First-principles data

When a two-dimensional (2D) nanosheet of SnGeIn4Te8 in C2/m, no. 12 (2 layers) is calculated with r2SCAN, the calculated smallest valence-to-conduction band gap at the same k-point is 0.384 eV. We ran sX-LDA on a two-dimensional (2D) nanosheet of CdAlCl4 in P-1, no. 2 (2 layers) and found that its calculated smallest valence-to-conduction band gap at the same k-point is 3.652 eV.